We ran r²SCAN on HSE06 geometries on a pair made of Cl at the C position and vanadium at the Si position in 4H-SiC (P63mc, No. 186) (4H polytype, charge +1, spin 3/2, on the quasi-cubic site of C and the quasi-cubic site of Si, about Cs symmetry, nucleus: Cl with 3 Si at 2.24 to 2.55 Å and 1 V at 2.35 Å, part of the defect, 2.35 Å from the atom with the most spin) (remark: the isotropic part lacks core polarization; in a test radical the isotropic part was over 25% off the all-electron value) and found that its Fermi contact term for ³⁵Cl is 25.9 MHz and its A_aniso(³⁵Cl) (A∥ = A_iso + 2A_aniso) is 0.61 MHz.

We ran DD-PBE0 on HSE06 geometries on Cl on O's site next to Y on Al's site in α-Al2O3 (R-3c) (charge 0, spin 1/2, about C1 symmetry, nucleus: Cl with 3 Al at 2.12 to 2.24 Å and 1 Y at 2.44 Å, part of the defect, 2.44 Å from the atom with the most spin) (remark: this charge is never the stable one; the isotropic part lacks core polarization) and found that its Fermi contact term for ³⁵Cl is 5.69 MHz and its A_aniso(³⁵Cl) (A∥ = A_iso + 2A_aniso) is -1.13 MHz.

We ran hybrid DFT (HSE06) on Ca on Ga's site next to Cl on O's site in beta-Ga2O3 (C2/m) (charge +1, spin 1/2, on the O site with 3 Ga at a mean 1.91 Å and the Ga site with 6 O at a mean 2.00 Å, about C1 symmetry, nucleus: Cl with 2 Ga at 2.24 to 2.41 Å and 1 Ca at 2.55 Å, part of the defect, 3.39 Å from the atom with the most spin) (remark: the isotropic part lacks core polarization; in a test radical the isotropic part was over 25% off the all-electron value) and found that its Fermi contact term for ³⁵Cl is -0.38 MHz and its A_aniso(³⁵Cl) (A∥ = A_iso + 2A_aniso) is 0.21 MHz.